r2SCAN meta-GGA gives Ca4YZn5 (P4/mmm) a C11 of 62.4 GPa, a C12 of 31.1 GPa, a C13 of 29.5 GPa, a C33 of 61.6 GPa, a C44 of 35.9 GPa and a C66 of 37.2 GPa.
r2SCAN meta-GGA gives Cr2AlB2 MAB phase a C11 of 505 GPa, a C12 of 94.2 GPa, a C13 of 73.3 GPa, a C22 of 423 GPa, a C23 of 108 GPa and a C33 of 388 GPa.
r2SCAN meta-GGA predicts that BaSrZrNbO6 (F-43m) has a C11 of 345 GPa, a C12 of 90.4 GPa and a C44 of 74.2 GPa.
r2SCAN meta-GGA predicts that BaYPd2As2 (P-3m1) has a C11 of 159 GPa, a C12 of 90.6 GPa, a C13 of 42.1 GPa, a C33 of 115 GPa, a C44 of 32.8 GPa and a C14 of 6.5 GPa.
r2SCAN meta-GGA gives chalcopyrite MgSnP2 a C11 of 88.7 GPa, a C12 of 48.5 GPa, a C13 of 51.2 GPa, a C33 of 85.3 GPa, a C44 of 41.4 GPa and a C66 of 37.7 GPa.
r2SCAN meta-GGA predicts that CsCl-type MgRh (Pm-3m) has a C11 of 196 GPa, a C12 of 94.8 GPa and a C44 of 79.1 GPa.
r2SCAN meta-GGA gives Ir3PtB3 (R-3) a C15 of 47.2 GPa.
r2SCAN meta-GGA predicts that monoclinic Pt3Si has a C44 of 50.2 GPa, a C55 of 86.2 GPa, a C66 of 76.1 GPa, a C15 of -10.8 GPa, a C25 of 3.0 GPa and a C35 of -12.9 GPa.